DFT results

At the LDA level, Au₅Zn(403̄) [C2/m] shows a surface energy of 1.14 J/m².